Formula; Space group; System; Theory; Remark; Result
TiF4 adsorbed at 17.5 F nm⁻² precoverage on the Al-terminated γ-TiAl(110) surface; -; 1.37 nm² cell; RPBE//rev-vdW-DF2; "the same calculation in rev-vdW-DF2 missed its lab check on clean surfaces; the surface itself rearranges; the layer rearranges into a lower form than its reference; an adsorbed state may be short-lived; the layer has a lower arrangement that the search missed; the search may have missed a lower arrangement of the layer; may include a further rebuilding of the surface; it binds differently on the clean surface"; change in adsorption energy from the clean surface (positive if weaker) 1.65 eV
4H-carborundum; P6_3mc; Be replacing Si paired with As replacing Si, 4H polytype, charge 0, spin 1/2, on the hexagonal site of Si and the quasi-cubic site of Si, about C1 symmetry, nucleus: C with 4 Si at 1.89 to 1.90 Å, 2.96 Å from the atom with the most spin; DD-PBE0 on HSE06 geometries; -; "isotropic ¹³C hyperfine coupling a 10.6 MHz; axial ¹³C hyperfine coupling b (A∥ = a + 2b) 7.15 MHz; net spin on the atom (in its Voronoi cell) 0.062 electrons"
α-cristobalite SiO2(101) with 4.9 single silanols per nm²; -; "reaction Si-O-H* + SiH(NMe2)3 → Si-O-SiH(NMe2)2* + HNMe2 (next cycle's ligand exchange; following O-H* + SiCl4 → O-SiCl3* + HCl and then O-SiCl3* + H2O → O-SiCl2(OH)* + HCl and then O-SiCl2(OH)* + H2O → O-SiCl(OH)2* + HCl and then O-SiCl(OH)2* + H2O → O-Si(OH)3* + HCl; the grafted Si is bonded to one O of the surface), 1.63 nm² cell"; r2SCAN+rVV10; -; length of the new Si-O bond in the product 1.66 Å
MoP; P-6m2; Cd migration by the interstitial mechanism; r²SCAN; -; "Bader charge of Cd (at the transition state) -0.10 e; magnetic moment of Cd (at the transition state) 0 μB; relaxation volume (at the transition state) 24.9 Å³; shortest Cd-P distance (at the transition state) 2.28 Å; shortest Cd-Mo distance (at the transition state) 2.54 Å"
monoclinic hafnium dioxide; P2_1/c; interstitial H atom paired with Si replacing Hf, net spin 0 μB at charge +1 and 1 μB at charge 0; r²SCAN; "one charge is never the lowest (negative U); such values missed their lab check"; relaxation energy (charge +1, from the geometry of charge 0) 2.71 eV
amorphous gallium-zinc oxide (2:1 Ga:Zn); -; "Ga atom (bonded to 4 O; 3.81 Å from the defect) at an O vacancy (charge 0; the missing O was bonded to 2 Ga and 1 Zn; nearest metals Zn at 1.3 Å, Ga at 1.6 Å, Ga at 2.8 Å, Ga at 3.2 Å and Ga at 3.5 Å)"; r²SCAN; "such values missed their lab check; a learned potential made the glass; includes a lasting rearrangement of the glass"; "quadrupole coupling C_Q of ⁷¹Ga -20.1 MHz; field-gradient asymmetry η 0.46"
wurtzite AlN; P63mc; Hg on Al's site, charge +1, spin 1, about Cs symmetry, nucleus: Al with 4 N at 1.87 to 1.89 Å, 1.89 Å from the atom with the most spin, mean of 2 alike; DD-PBE0 on HSE06 geometries; the isotropic part lacks core polarization; "isotropic ²⁷Al hyperfine coupling a -12.1 MHz; axial ²⁷Al hyperfine coupling b (A∥ = a + 2b) 0.42 MHz"
Ru substituting for Al at the coincidence interface of NiAl(110) with Si-terminated 3C-SiC(111); -; most stable site, one solute atom per 1.16 nm², matched at 10:14 surface cells, rotated by 10.9°, SiC strained by 1.4% and -0.6%; r²SCAN; an idealized interface, with no sites tried inside the SiC; "shortest Ru-Si distance from the solute 2.37 Å; shortest Ru-C distance from the solute 2.41 Å; shortest Ru-Ni distance from the solute 2.48 Å; shortest Ru-Al distance from the solute 2.63 Å; Bader charge of the Ru solute -0.69 e; Hirshfeld magnetic moment of the Ru solute 0.00 μB"
first intermediate in the aqueous cleavage of the Si-O bond of SiF3-OSiH3 (a cluster model of SiO2) by water; -; "1 further explicit water, in pure water, associative path; at this point: adduct"; ωB97M-V/SMD//B3LYP-D4; -; "Si-O Wiberg bond order (bond to the leaving group) 0.71; intrinsic atomic orbital charge on the central Si 2.04 e; intrinsic atomic orbital charge on the leaving O -1.03 e"
tungsten silicide; -; ledge along [3-31] on the (110)-oriented surface, C11b structure, unreconstructed, one layer high, from the vicinal (5 4 -3) surface with terraces 10.2 Å wide; PBEsol; -; "lowering of the step energy by relaxation (per period) 303 meV; number of missing neighbours per period (within 3.13 Å, beyond the terraces') 6; step period 7.84 Å; step height 2.27 Å"
wurtzite zinc monoxide; P6_3mc; Sn replacing Zn paired with Si replacing Zn, charge +2, Cs symmetry, atom: the defect's Si, with 4 O as neighbours; r²SCAN; -; "single-atom (Einstein) wavenumber (stiffest axis, with all other atoms held) 644 cm-1; single-atom (Einstein) wavenumber (middle axis, with all other atoms held) 628 cm-1; single-atom (Einstein) wavenumber (softest axis, with all other atoms held) 598 cm-1"
near-interface V_Ga, fully strained (pseudomorphic) In0.5Ga0.5As on InP(001); -; 5.2 Å into the In0.5Ga0.5As from interface 1, at a site bonded to 4 As; HSE06; "one site in one model; a metastable level; the defect moves or rebonds away from this site; this method missed its lab check"; "transition level above valence band of In0.5Ga0.5As (+3/+2) 0.16 eV; transition level below conduction band of In0.5Ga0.5As (+3/+2) 0.35 eV; transition level above valence band of InP (+3/+2) 0.63 eV; transition level below conduction band of InP (+3/+2) 0.69 eV"
reaction CoCp(CO)2* → Co(CO)2* + (Cp)* on Si-terminated CoSi2(111) precovered with 2.0 (Cp) per nm²; -; 1.49 nm² cell; harmonic transition-state theory on rev-vdW-DF2; "this method missed its lab check on clean surfaces' barriers; the layer rearranges into a higher form than its reference, and a lower one may exist; the search may have missed a lower arrangement of the layer; DFT didn't follow the whole path; may be too fast, as any rise to the separated fragments isn't counted"; "log10 of the forward rate constant in s⁻¹ (200 °C) 0.4; log10 of the forward rate constant in s⁻¹ (300 °C) 2.8; log10 of the forward rate constant in s⁻¹ (400 °C) 4.4"
SiH3Cl on the Ni-terminated (100) surface of δ-Ni2Si (axes b < a < c) bearing 5.7 CO species per nm²; -; 1.05 nm² cell; optB88-vdW//rev-vdW-DF2; "the same calculation in rev-vdW-DF2 missed its lab check on clean surfaces; the layer rearranges into a higher form than its reference, and a lower one may exist; it may split as it lands"; "adsorption energy (negative if bound) -1.33 eV; change in adsorption energy from the clean surface (positive if weaker) 0.37 eV"
gaseous BH2(SMe); -; name: (methanethiolato)borane; binary-encounter-Bethe (BEB) theory on G0W0 levels//ωB97X-D3(BJ); not checked against measurements; "electron-impact ionization rate coefficient (Maxwellian electrons, kT = 2 eV) 2.3e-16 m³/s; electron-impact ionization rate coefficient (Maxwellian electrons, kT = 3 eV) 2e-15 m³/s; electron-impact ionization rate coefficient (Maxwellian electrons, kT = 5 eV) 1.4e-14 m³/s; electron-impact ionization rate coefficient (Maxwellian electrons, kT = 10 eV) 7e-14 m³/s"
Ru(0001), with a quarter layer of O in hcp hollows (2×2); -; "band of the antisymmetric C-H stretch of CH3 bonded to N (the lower in wavenumber of 2 such; 4 modes per cell) at the reacting site after the step Ti(NMe2)4 → Ti(NMe2)3* + NMe2*, 1.0 nm² cell"; r2SCAN+rVV10; "such values missed their lab check in r2SCAN+rVV10; the product may have lower forms"; "harmonic wavenumber of the band's lowest mode 2955 cm-1; harmonic wavenumber of the band's highest mode 2976 cm-1"